First-principles data

Al₇CoW₄ (space group Imm2, #44)
functional: EAM (force field)
remark: doubtful: it relaxed to a cell whose proportions differ from the given one's by over 8%
lowest zone-centre optic mode frequency (negative when imaginary): 44.39 cm⁻¹

ZnHgSTe (space group P4̄m2, #115)
functional: MACE-MPA-0 (machine-learned potential)
lowest zone-centre optic mode frequency (negative when imaginary): 15.25 cm⁻¹

Ga₄Te₂SeS (space group P3m1, #156)
functional: PBE+D3(BJ)
lowest zone-centre optic mode frequency (negative when imaginary): 22.17 cm⁻¹

HfSi₃C₂Ge₂ (space group R3m, #160)
functional: PET-OMat-S (machine-learned potential)
lowest zone-centre optic mode frequency (negative when imaginary): 40.08 cm⁻¹

B₄N₃P (space group Cm, #8)
functional: PET-OMat-S (machine-learned potential)
lowest zone-centre optic mode frequency (negative when imaginary): 288.3 cm⁻¹

CdMnSe2 (space group P3m1)
functional: PET-OMat-S (machine-learned potential)
remark: not the ground state
lowest zone-centre optic mode frequency (negative when imaginary): 37.37 cm⁻¹

GeSi3 (space group R3m), at 1 GPa
functional: GFN1-xTB (tight binding)
lowest zone-centre optic mode frequency (negative when imaginary): 77.11 cm⁻¹

GaAl₂ScO₆ (space group R3, #146)
functional: MACE-MPA-0 (machine-learned potential)
lowest zone-centre optic mode frequency (negative when imaginary): 182.8 cm⁻¹

TaGaCd₂As₄ (space group Pmm2, #25)
functional: rev-vdW-DF2
remark: doubtful: the pseudopotential, basis or grid may have caused an error
lowest zone-centre optic mode frequency (negative when imaginary): -149.4 cm⁻¹

SnSi₇ (space group Pm, #6), (100) plane strained biaxially by +1.5%
functional: PET-OMat-S (machine-learned potential)
lowest zone-centre optic mode frequency (negative when imaginary): 64.14 cm⁻¹

antifluorite dirubidium sulfide, (001) plane strained biaxially by -3%
functional: r²SCAN
lowest zone-centre optic mode frequency (negative when imaginary): 80.90 cm⁻¹

Cd₄AgRh (space group I4/mmm, #139)
functional: MACE-MPA-0 (machine-learned potential)
lowest zone-centre optic mode frequency (negative when imaginary): 35.51 cm⁻¹

NbTaN₂ (space group Cm, #8)
functional: PET-OMAD-S (machine-learned potential)
lowest zone-centre optic mode frequency (negative when imaginary): 143.2 cm⁻¹

Zn₄MgS₅ (space group R3m, #160)
functional: PET-OMat-S (machine-learned potential)
lowest zone-centre optic mode frequency (negative when imaginary): 44.42 cm⁻¹

Au₂CuAg (space group P4/mmm, #123)
functional: PBE
lowest zone-centre optic mode frequency (negative when imaginary): 64.05 cm⁻¹

ZnCdTe₂ (space group R3m, #160), (0001) plane strained biaxially by -3.6%
functional: bond-order (force field)
lowest zone-centre optic mode frequency (negative when imaginary): 60.07 cm⁻¹